crystal & system & functional & remark & result \\
\hline
aqueous cleavage of the Si-O bond of Si(OH)-O at a corner of the prism Si6O9, on the edge between its two triangles, whose other corners bear H (a cluster model of SiO2) by HF with H3O⁺ & 1 M pre-complexed etchant, +3 explicit H2O, associative route & r2SCAN-D4/SMD//B3LYP-D4 & this method missed its lab check & Gibbs energy change ΔG for forming the prereaction complex from the separated reactants at 25 °C 27.2 kJ mol⁻¹; Gibbs energy of activation for TS1 measured from the separated reactants (Si-F formation and H transfer, 25 °C) 59.9 kJ mol⁻¹; free energy of the adduct intermediate relative to the isolated reactants at 25 °C 48.2 kJ mol⁻¹; Gibbs free energy ΔG at 25 °C of the second transition state, in which the Si–O bond breaks and H is transferred, referenced to infinitely separated reactants 67.2 kJ mol⁻¹; Gibbs free energy change from the separated reactants to the product complex at 25 °C 16.6 kJ mol⁻¹ \\
Cl$_2$ adsorbed on the bare (111) facet of Ir & coverage 0.98 per nm², reacted: split into 2 × Cl (on Ir), 1 Cl-Cl bond opened & r2SCAN+rVV10 & - & summed Bader charge over the original adsorbate atoms -0.73 e; ΔWF on adsorption -0.37 eV \\
H/Si(100)-(2×1) at 1 ML coverage (one H on each dimerized Si) & band of the skeletal bend at N bonded to two C and Hf (mixed with the skeletal bend at Hf bonded to three N and Si; the higher in wavenumber of 2 such; 2 modes per cell) at the reacting site after the step Si-H* + Hf(NEtMe)4 → Si-Hf(NEtMe)3* + HNEtMe, cell area 1.2 nm² & rev-vdW-DF2 & not checked against measurements; the product may have lower forms & out-of-plane IR intensity per cell 7.7 km/mol \\
substrate-free HfO$_2$ film 8 cation layers thick, cut parallel to the (100) plane of the tetragonal P42/nmc crystal & 3.6 x 3.6 x 5.2 Å reference cell for hkl, uncovered surfaces & LDA on r2SCAN+rVV10 geometries & not checked against measurements & polymorph energy of the bulk from which the slab was cut, measured from the monoclinic (P21/c) bulk 114.6 meV per cation \\
amorphous Al2O3 & one Ar atom, at one cell's lowest site, centred 2.3 Å from the nearest atom of the undisturbed glass, closest contact Ar to Al 2.47 Å & PBE0-D3(BJ) on r2SCAN+rVV10 geometries & not checked against measurements; a learned potential made the glass & solution energy (relative to the free gas, negative if bound) 1.71 eV \\
β-Si$_3$N$_4$(0001) with 6.0 × 10¹⁴ cm⁻² OH and 6.0 × 10¹⁴ cm⁻² NH & reaction C3H9Si* + H2O → C3H10OSi + H* at a full inhibitor layer of (dimethylamino)trimethylsilane (bound by SiMe3(NMe2) + H* → SiC3H9* + C2H7N; 2.0 per nm²), 1.50 nm² supercell & rev-vdW-DF2//r2SCAN+rVV10 & r2SCAN+rVV10 missed its lab check on layers' densities and losses; the slab has a lower form & ΔE‡ (from the adsorbed state) 1.40 eV; E$_{TS}$ − E(separated reactants) 1.09 eV; reaction energy to the adsorbed products, relative to the separated reactants -0.27 eV; overall reaction energy, separated reactants to separated products 0.52 eV; byproduct desorption energy, E$_{des}$ 0.79 eV \\
gas-phase reaction TaHCl$_4$⁻ → TaHCl$_3$⁻ + Cl & - & ωB97M-V//ωB97X-D3(BJ) & not checked against measurements & D(0 K) 4.46 eV \\
formation of Al(CH$_3$CH(CH$_2$)CH$_3$)3Cl* and Ir(CO)$_3$* from Al(CH$_3$CH(CH$_2$)CH$_3$)3* and IrCl(CO)$_3$* on the Al/Ir termination of IrAl(110) & - & optB88-vdW//rev-vdW-DF2 & the same calculation in rev-vdW-DF2 missed its lab check; only an estimate, as no saddle converged & activation energy relative to the separately adsorbed reactants 0.17 eV \\
amorphous In-Ga-Zn oxide (In:Ga:Zn = 1:2:1) & O atom (bonded to 2 In and 2 Zn; 3.38 Å from the defect) at an O vacancy (charge +2; the missing O was bonded to 2 In and 1 Ga; nearest metals Ga at 2.0 Å, In at 2.0 Å, In at 2.9 Å, In at 3.4 Å and Ga at 3.5 Å) & r²SCAN & not checked against measurements; a learned potential made the glass; includes a lasting rearrangement of the glass; without the cell's charged background, about 0.2 eV higher per unit of positive charge; with the core hole its sign may differ & initial-state O 1s core-level binding energy shift relative to the O average in the defect-free film 0.35 eV; initial-state chemical shift of the O 1s XPS binding energy from the same atom's defect-free value 0.03 eV \\
decomposition of chemisorbed or physisorbed CH3C(C)N to surface-bound CH3CC and N on Al/Ni-terminated NiAl(110) & - & rev-vdW-DF2 & this method missed its lab check & E$_{TS}$ − E$_{IS}$, with the adsorbed reactant as initial state 1.23 eV \\
second intermediate in the aqueous cleavage of the Si-P bond of SiH2(OH)-PH2 (a cluster model of phosphorus-doped silicon) by OH⁻ & 3 further explicit waters, etchant at 1 mol/L, associative path; at this point: with the bond broken and a new group on the center & B3LYP-D4/C-PCM & - & d(Si–P) for the bond to the leaving group 4.017 angstrom \\
amorphous SiN:H network in which H makes up 20% of the atoms (Si$_{44}$N$_{62}$H$_{26}$ cell) & one NH3 molecule & transition-state theory on PBE0-D3(BJ) on r2SCAN+rVV10 geometries & not checked against measurements; the glass is a bond-switching model; for the intact gas, which may also react with the glass; uncertain by an order of magnitude or more; a real film may be far more permeable; in some cells a lower path may be missing & log10 of the permeation coefficient in mol/(m·s·Pa) (low-pressure limit, 200 °C, median of 5 cells) -34.2; log10 of the permeation coefficient in mol/(m·s·Pa) (low-pressure limit, 400 °C, median of 5 cells) -29.0 \\